SevenNet-0 (machine-learned potential) gives TaY<sub>3</sub>O<sub>7</sub> [Cmcm, #63] a formation energy per atom of -3.4 eV atom⁻¹.
DFT-PBE predicts that YFeAsS [P4/nmm, #129] (AFM, alternating (110) planes) has a volumetric mass density of 5.308 g/cm³ and a ⟨d<sub>NN</sub>⟩ of 2.546 Å.
SevenNet-l3i5 (machine-learned potential) gives Ti<sub>2</sub>LuScO<sub>6</sub> [P-3m1, #164] ((10-10) biaxial strain, ε = +1.6%) a strain-induced change in total energy of 4.655 meV atom⁻¹ and a half-trace of the in-plane stress tensor (compression negative) of 3.827 GPa.
r²SCAN+rVV10 predicts that Ag3Ni3Sn2 [P-6m2] has a calculated band-gap energy of 0.0 eV.
DFT-PBE predicts that W<sub>2</sub>TaTi [P-3m1, #164] (uniaxially strained by -1% along [11-20]) has a DOS within ~0.4 eV of E<sub>F</sub> of 0.991 states/eV per atom.
WC gives CsNaTe [P4/nmm] a calculated band-gap energy of 1.8 eV.
DFT-r2SCAN gives BiInBa<sub>2</sub> [Amm2, #38] a DOS within ~0.2 eV of E<sub>F</sub> of 0.512 states/eV per atom and an average v<sub>F</sub> of 3.372 10⁵ m/s.
r²SCAN+rVV10 predicts that CoSbO<sub>4</sub> [I-4m2, #119] has a DOS within ~0.2 eV of E<sub>F</sub> of 0.203 states/eV per atom and a spin polarisation of the electronic states near the Fermi level of 15.23 %.
DFT-PBE predicts that WSe<sub>3</sub> [P6/mmm, #191] has a bulk modulus B of 57 GPa.
DFT (LDA) gives CdGa2O4 [Fd-3m] (on the lattice of CdIn2O4) an electron band mass of 0.07 m_0.
DFT-r2SCAN gives SnGeSi [Pmm2, #25] (uniaxially strained by +1.5% along [001]) a mean atomic volume of 26 A^3/atom.
DFT-PBE gives ordered Si<sub>3.5</sub>Ge<sub>0.5</sub>C<sub>3</sub> [Imm2, #44] (uniaxially strained by -0.8% along [001]) a lattice parameter along the a axis of 3.103 Å, a lattice parameter b of 23.18 Å, a lattice parameter c of 4.488 Å, a volumetric mass density of 3.512 g/cm³, a ⟨d<sub>NN</sub>⟩ of 1.931 Å and a smallest first-neighbour distance of carbon of 1.875 Å.
DFT-PBE predicts that ordered K<sub>0.8</sub>Na<sub>0.2</sub>Cl [R-3m, #166] ((0001) biaxial strain, ε = -1.2%) has a calculated band-gap energy of 5.0 eV.
DFT-PBE predicts that Al<sub>3</sub>Pd<sub>5</sub> [Pbam, #55] ((010) biaxial strain, ε = +3%) has a calculated band-gap energy of 0.0 eV.
PBE+D3(BJ) gives ordered In<sub>0.25</sub>Al<sub>0.75</sub>BN<sub>2</sub> [Pmm2, #25] a volumetric mass density of 3.296 g/cm³, a ⟨d<sub>NN</sub>⟩ of 1.593 Å, a lattice parameter along the a axis of 2.845 Å, a lattice parameter b of 6.012 Å, a lattice parameter c of 10.34 Å and an average of the 3 shortest interatomic distances from the In site of 1.910 Å.
rev-vdW-DF2 predicts that CoSBr [Pmmn, #59] has a mean atomic volume of 19 A^3/atom.